DFT results

rSCAN gives a Sb(Te) center in Cd2HgSe2Te [P3m1] (1 in every 4 substituted) (remark: doubtful: it includes the strain energy of another functional's geometry) a substitutional energy of 0.98 eV.

r²SCAN+rVV10 gives a P(S) center in MoSTe [P63mc] (1 in every 8 substituted) (remark: doubtful: it includes the strain energy of another functional's geometry) a substitutional energy of 1.57 eV.

HSE06 predicts that a Se(Sb) center (next to 3 Al and 1 Ga) in Ga6AlAs5Sb2 [P1] (1 in every 6 substituted) (remark: doubtful: it includes the strain energy of another functional's geometry) has a substitutional energy of -0.37 eV.

MACE-MPA-0+D3(BJ) (machine-learned potential) predicts that a Te(Se) center in CsHSe [R3m] (1 in every 16 substituted) has a substitutional energy of 0.69 eV.

MACE-MPA-0 (machine-learned potential) predicts that a P(S) center (site 5 of 7) in ordered Cd0.625Zn0.375S0.875Se0.125 [P3m1] (1 in every 21 substituted) has a substitutional energy of 1.27 eV.

PBEsol predicts that a Bi(Pb) center in PbHg3Te4 [P-43m] (1 in every 4 substituted) (remark: doubtful) has a substitutional energy of 0.35 eV.

PBEsol predicts that a Sb(Bi) center in CaBi2O4 [C2/m] (1 in every 8 substituted) has a substitutional energy of -0.30 eV.

r²SCAN+rVV10+SOC predicts that a Cd(In) center (next to 3 Ag and 9 In) in Ag3In4Sn [P3m1] (1 in every 16 substituted) (remark: doubtful: it includes the strain energy of another functional's geometry) has a substitutional energy of -0.08 eV.

r²SCAN-L predicts that a P(C) center (site 2 of 2) in ordered Hf0.5Ti3.5CN [Pmm2] (1 in every 8 substituted) (remark: doubtful: it includes the strain energy of another functional's geometry) has a substitutional energy of 0.66 eV.

r2SCAN predicts that a Pb(Si) center in LaRh6Si3Sb [P-6m2] (1 in every 9 substituted) has a substitutional energy of 1.95 eV.

HSE06 gives an In(Sr) center in B1 strontium oxide (1 in every 16 substituted) (remark: doubtful: it includes the strain energy of another functional's geometry) a substitutional energy of 4.37 eV.

HSE06 gives Sb substituting for Te (site 3 of 6) in Cd4Zn3SeTe6 [R3m] (1 in 18) (remark: doubtful: it includes the strain energy of another functional's geometry) a substitutional energy of 1.88 eV.